Simulation summary

Within PET-OMat-S (machine-learned potential), indium at the scandium position (In_{Sc}) in rock-salt ScS (1/27 substitution) is found to have a substitution energy of 3.54 eV.